Within rev-vdW-DF2, Al(Me-amd)I adsorbed on Al/Rh-terminated RhAl(110) (Me-amd: N,N'-dimethylacetamidinate) (remark: this method missed its lab check; a pose with a barely broken bond is lower; some starts fell apart, so it may be short-lived) is found to have an energy of formation from Al(s), CH4(g), NH3(g), HI(g) and H2(g) of -0.01 eV.
Co at the Cu(111)/3C-SiC(111) coincidence interface with Si-terminated SiC (one solute per 0.72 nm² of interface, lattice-matched at 13:9 surface cells with a 13.9° twist, mismatch strain of -1.4% and -1.4% taken up by SiC) was studied in RPBE (remark: not checked against measurements; an idealized interface, with no sites tried inside the SiC), where its segregation energy at the most stable site, relative to a substitutional site in bulk Cu (negative = favorable segregation) equals -0.40 eV.